Simulation summary

Ac4N2Se3 [C2/m, No. 12] by HSE06 hybrid DFT → calculated energy gap 1.85 eV
MgCdAs4 [F222], 1 + 1 superlattice by PET-OMat-S (machine-learned potential) → enthalpy of formation -0.17 eV/atom
InAl2N3 [Imm2, No. 44], biaxially strained by +1% in the (010) plane by DFT (PBEsol) → calculated energy gap 1.69 eV
CaPdRhGe2 [I-4m2, No. 119] by LAK → enthalpy of formation -0.68 eV/atom